When tetragonal AuTe₄Y₅(001) (I4/m, #87) (12.1 Å thick film) is calculated with PET-OMAD-S (machine-learned potential), the γ_surf is 0.49 J/m^2.

When the (11-20) surface of Nb3WC4 (R-3m) (7.8 Å film) is calculated with HSE12 (remark: doubtful: it includes the strain energy of another functional's geometry), the γ_surf is 3.18 J/m^2.

We ran PBEsol on rhombohedral HgIn₄P₄S(112̄0) (R3m, #160) (6.2 Å thick film) and found that its γ_surf is 0.64 J/m^2.

When tetragonal MoSnTi(110) (I4/mmm, #139) (8.9 Å thick film) is calculated with HSE06 (remark: doubtful: it includes the strain energy of another functional's geometry), the γ_surf is 1.72 J/m^2.